cubic zinc telluride, point defect Sn_Zn
functional: DD-RSH-CAM
minimum Sn–Zn interatomic distance in charge state -2: 2.65 Å
off-centre displacement of the Sn atom at charge -2: 1.18 Å